compound & space group & case & functional & remark & formation enthalpy [eV per atom] \\
\hline
SnSi$_{4}$CGe$_{4}$ & R3m, No. 160 & - & PBE & - & 0.35 \\
BaPd2Sb2 & P4/mmm & - & PBEsol & - & -0.70 \\
B$_{2}$NP & C2/m, No. 12 & - & r²SCAN & doubtful: it includes the strain energy of another functional's geometry & -0.33 \\
Pb2SnTiO6 & P4mm & - & PBE & doubtful: it includes the strain energy of another functional's geometry & -1.78 \\
BaSrTiSnO$_{6}$ & Pmmm, No. 47 & - & r²SCAN & doubtful: it includes the strain energy of another functional's geometry & -2.97 \\
Fe3Ni3P2 & C2 & - & PBE & - & -0.40 \\
Zn5S3Se2 & R3m & - & PBEsol+D3 & - & -0.69 \\
Hf$_{2}$ZrSe$_{6}$ & P-3m1, No. 164 & - & r2SCAN+rVV10 & - & -1.55 \\
ordered Ga$_{0.2}$Al$_{0.8}$P & I-4, No. 82 & - & PBE & - & -0.59 \\
Co5CuSn2 & Pmm2 & - & PBE & doubtful: it includes the strain energy of another functional's geometry & 0.12 \\
HfV$_{3}$O$_{8}$ & P-4m2, No. 115 & - & PBE & - & -2.61 \\
VSnS$_{4}$ & P2/m, No. 10 & - & LDA & doubtful: it includes the strain energy of another functional's geometry & -0.66 \\
Sr$_{2}$Pd$_{2}$Mg & C2/c, No. 15 & - & PBEsol & - & -0.55 \\
Cd$_{3}$Mg$_{3}$S$_{5}$Se & Pmm2, No. 25 & - & RPBE & - & -0.94 \\
P$_{3}$Se$_{2}$S & P-3m1, No. 164 & - & PET-MAD-S 1.6 (machine-learned potential) & - & 0.44 \\
VTaO$_{4}$ & I-4m2, No. 119 & ferromagnetic configuration & r²SCAN & doubtful: it includes the strain energy of another functional's geometry & -2.90 \\
Ti$_{4}$S$_{4}$SeTe$_{3}$ & Pm, No. 6 & - & optB88-vdW & doubtful: it includes the strain energy of another functional's geometry & -1.06 \\
FeNbO4 & Cmmm & - & PBE+rVV10L & doubtful: it includes the strain energy of another functional's geometry & -2.09 \\
molybdenum diselenide & - & nanosheet & LDA & - & -0.69 \\
InSbPAs & Pmm2, No. 25 & - & PBEsol & - & 0.00 \\
BiAlO$_{3}$ & P4mm, No. 99 & - & PBEsol & - & -2.20 \\
WTiS$_{2}$Te$_{2}$ & P-6m2, No. 187 & - & LDA & doubtful: it includes the strain energy of another functional's geometry & -0.72 \\
ScYO$_{3}$ & P3m1, No. 156 & - & r²SCAN & doubtful: it includes the strain energy of another functional's geometry & -3.77 \\
CaSrSn$_{2}$O$_{6}$ & P4/mmm, No. 123 & - & MACE-MPA-0 (machine-learned potential) & - & -2.29 \\
NaAg3S2 & Fd-3m & - & PW91 & doubtful: it includes the strain energy of another functional's geometry & -0.32 \\
NiFe & P-6m2, No. 187 & - & rev-vdW-DF2 & - & 0.02 \\
ordered Sn$_{0.5}$Si$_{0.5}$O$_{2}$ & C222$_{1}$, No. 20 & - & MACE-MPA-0 (machine-learned potential) & - & -2.22 \\
K3TaBi2O9 & P4/mmm & - & PBE & doubtful: it includes the strain energy of another functional's geometry & -1.50 \\
HgHfCO & P3m1, No. 156 & - & MACE-MPA-0 (machine-learned potential) & - & -0.64 \\
Cd$_{2}$BiPTe$_{6}$ & P31m, No. 157 & - & PBEsol+D3(BJ) & doubtful: it includes the strain energy of another functional's geometry & 0.00 \\
TaNb$_{2}$V$_{3}$N$_{6}$ & Pm, No. 6 & - & PET-OMat-S (machine-learned potential) & - & -1.15 \\
CsPbI$_{2}$Br & Pmmm, No. 47 & P21/m symmetry prior to optimization & WC & doubtful: it includes the strain energy of another functional's geometry & -1.22 \\